rhombohedral Bi2Sn3Se6 in R-3m by HSE06 with spin-orbit coupling => Eg,dir − Eg (HSE06+SOC) 0.15 eV, spin–orbit lowering of the HSE06 gap Eg 0.39 eV
cubic CeTh3O8 in I-43m, ion: Cu, by: interstitial, directions: 1 by a search for hops corrected in HSE06 (with a learned potential, which alone relaxed some or all structures) => HSE06 migration barrier of interstitial Cu along the lowest-energy path 2.85 eV
tetragonal CeCmO4 in P4/nmm by DFT-r2SCAN => average volume per atom 13.3 Å^3/atom
Zr16N17 in P-1 by DFT-r2SCAN => average volume per atom 12.3 Å^3/atom
tetragonal Cr3Si4 in I4/mmm by DFT-r2SCAN => bulk modulus B0 222 GPa
hexagonal W5Re2C7 in P-6m2 by DFT-r2SCAN => average volume per atom 10.3 Å^3/atom
tetragonal CrMn5RhIr5Pd in I4mm by DFT-r2SCAN => heat of formation -0.40 eV per atom
TiTc2Si in Fm-3m, (111) surface by DFT-r2SCAN => surface energy σ 2.57 J/m²
rhombohedral Pt3Cd7 in R3 by DFT-r2SCAN => average volume per atom 21.8 Å^3/atom
body-centered cubic Ag3PO4 by DFT-HSE06 => calculated Eg^dir 1.91 eV, calculated band gap including spin-orbit coupling 1.76 eV
TaAs2 in C2/m, interstitial H by DFT-r2SCAN => H binding energy (one added atom) -0.92 eV, relaxation volume Ω_rel of an interstitial hydrogen atom 3.5 Å³, change in the cell's net magnetic moment due to a single hydrogen interstitial 0.00 μB
tetragonal Ba4SnAs4 in P42/nmc by r2SCAN+rVV10 => average volume per atom 35.0 Å^3/atom
orthorhombic Sr3PbO4 in Fmm2 by DFT-HSE06 => heat of formation -2.31 eV per atom
cubic Na3As in Fm-3m by r2SCAN+rVV10 => total magnetic moment per atom 0.00 μ_B/atom
tetragonal Ni7Zn4Te2 in P4mm by a learned potential, on slabs that it relaxed and DFT didn't => average surface energy of the equilibrium crystal shape from slabs relaxed with a machine-learned potential rather than DFT 1.08 J/m², relative area of the predominant {hkl} family on the equilibrium crystal shape (ECS), from MLIP-optimized slabs without DFT reoptimization 49 %, flatness of the Wulff construction from slabs optimized with a machine-learned interatomic potential and not with DFT 2.29, elongation of the Wulff construction from slabs optimized with a machine learning interatomic potential but not with DFT 1, equilibrium morphology sphericity (slabs optimised by ML potential, not by DFT) 0.83
tetragonal Y2Co3NiSi4 in P-4m2, (001) face, slab: large by RPBE => ΔE_H (RPBE) -0.20 eV, ΔE_N (RPBE) -1.13 eV, DFT-RPBE ΔΔE_ads(H − N) 0.93 eV